DFT results

ScAgGe (space group P-6m2)
functional: DFT (r2SCAN)
PDOS(E$_F$) of scandium 3d orbitals per eV per atom of Sc: 0.32
PDOS(E$_F$) of silver 4d orbitals per eV per atom of Ag: 0.033
PDOS(E$_F$) of germanium 4s orbitals per eV per atom of Ge: 0.004
PDOS(E$_F$) of germanium 4p orbitals per eV per atom of Ge: 0.064

tetragonal Ni$_3$TiCa$_2$As$_4$ (space group P-4m2)
functional: DFT (r2SCAN)
PDOS(E$_F$) of calcium 3d orbitals per eV per atom of Ca: 0.15
PDOS(E$_F$) of titanium 3d orbitals per eV per atom of Ti: 1.49
PDOS(E$_F$) of nickel 3d orbitals per eV per atom of Ni: 0.39
PDOS(E$_F$) of arsenic 4s orbitals per eV per atom of As: 0.025
PDOS(E$_F$) of arsenic 4p orbitals per eV per atom of As: 0.14

tetragonal CrMo$_4$Nb$_3$ (space group P4/mmm)
functional: DFT (r2SCAN)
PDOS(E$_F$) of niobium 4d orbitals per eV per atom of Nb: 0.34
PDOS(E$_F$) of molybdenum 4d orbitals per eV per atom of Mo: 0.47
PDOS(E$_F$) of chromium 3d orbitals per eV per atom of Cr: 0.46

tetragonal SnAlZn$_2$Ba (space group I4mm)
functional: DFT (r2SCAN)
PDOS(E$_F$) of barium 5d orbitals per eV per atom of Ba: 0.35
PDOS(E$_F$) of zinc 3d orbitals per eV per atom of Zn: 0.012
PDOS(E$_F$) of aluminum 3p orbitals per eV per atom of Al: 0.47
PDOS(E$_F$) of tin 5s orbitals per eV per atom of Sn: 0.026
PDOS(E$_F$) of tin 5p orbitals per eV per atom of Sn: 0.51

monoclinic In$_2$Ag$_4$Sr$_3$ (space group C2/m)
functional: DFT (r2SCAN)
PDOS(E$_F$) of strontium 4d orbitals per eV per atom of Sr: 0.61
PDOS(E$_F$) of silver 4d orbitals per eV per atom of Ag: 0.044
PDOS(E$_F$) of indium 5s orbitals per eV per atom of In: 0.045
PDOS(E$_F$) of indium 5p orbitals per eV per atom of In: 1.14

orthorhombic Bi$_4$Ti (space group Ibam)
functional: r2SCAN+rVV10
PDOS(E$_F$) of titanium 3d orbitals per eV per atom of Ti: 0.97
PDOS(E$_F$) of bismuth 6s orbitals per eV per atom of Bi: 0.036
PDOS(E$_F$) of bismuth 6p orbitals per eV per atom of Bi: 0.41

tetragonal Ga$_7$AuCa$_2$ (space group P4mm)
functional: DFT (r2SCAN)
PDOS(E$_F$) of calcium 3d orbitals per eV per atom of Ca: 0.16
PDOS(E$_F$) of gold 5d orbitals per eV per atom of Au: 0.057
PDOS(E$_F$) of gallium 4s orbitals per eV per atom of Ga: 0.040
PDOS(E$_F$) of gallium 4p orbitals per eV per atom of Ga: 0.18

tetragonal Sn$_3$Rh$_4$La$_2$Ge (space group P-4m2)
functional: DFT (r2SCAN)
PDOS(E$_F$) of lanthanum 5d orbitals per eV per atom of La: 0.77
PDOS(E$_F$) of lanthanum 4f orbitals per eV per atom of La: 0.090
PDOS(E$_F$) of rhodium 4d orbitals per eV per atom of Rh: 0.50
PDOS(E$_F$) of tin 5s orbitals per eV per atom of Sn: 0.054
PDOS(E$_F$) of tin 5p orbitals per eV per atom of Sn: 0.41
PDOS(E$_F$) of germanium 4s orbitals per eV per atom of Ge: 0.028

tetragonal Pd$_8$Zr (space group I4/mmm)
functional: DFT (r2SCAN)
PDOS(E$_F$) of zirconium 4d orbitals per eV per atom of Zr: 0.26
PDOS(E$_F$) of palladium 4d orbitals per eV per atom of Pd: 0.79

orthorhombic ordered Ba$_{0.625}$Sr$_{0.375}$ (space group Pmm2)
functional: DFT (r2SCAN)
PDOS(E$_F$) of barium 5d orbitals per eV per atom of Ba: 0.36
PDOS(E$_F$) of strontium 4d orbitals per eV per atom of Sr: 0.31

tetragonal AlInCu$_2$Ni$_2$Zr$_2$ (space group P-4m2)
functional: DFT (r2SCAN)
PDOS(E$_F$) of zirconium 4d orbitals per eV per atom of Zr: 0.66
PDOS(E$_F$) of nickel 3d orbitals per eV per atom of Ni: 0.44
PDOS(E$_F$) of copper 3d orbitals per eV per atom of Cu: 0.15
PDOS(E$_F$) of indium 5s orbitals per eV per atom of In: 0.010
PDOS(E$_F$) of indium 5p orbitals per eV per atom of In: 0.21
PDOS(E$_F$) of aluminum 3p orbitals per eV per atom of Al: 0.29

tetragonal ordered Zr$_{0.8}$Ti$_{0.2}$Ru (space group P4/mmm)
functional: DFT (r2SCAN)
PDOS(E$_F$) of zirconium 4d orbitals per eV per atom of Zr: 0.24
PDOS(E$_F$) of titanium 3d orbitals per eV per atom of Ti: 0.32
PDOS(E$_F$) of ruthenium 4d orbitals per eV per atom of Ru: 0.17